| Formula | Space group | Method | Remark | Result |
|---|---|---|---|---|
| Mg3NBi | Pm-3m | GAM | - | volume 18.1 Å^3/atom |
| In2SbS | P4/mmm | HISS | doubtful | mean Fermi velocity ⟨v$_{F}$⟩ 11.14 10⁵ m/s |
| Zn5Se2Te3 | R3m | optB88-vdW | - | enthalpy of formation -0.54 eV per atom |
| ZnInGaTe$_{2}$S$_{2}$ | P1 | SOGGA | - | hole eff. mass (directional harmonic avg.) 0.218 m0; alloy formation enthalpy from the I$\bar{4}$ parent compounds ZnInGaTe$_{4}$ and ZnInGaS$_{4}$ 20.97 meV/atom |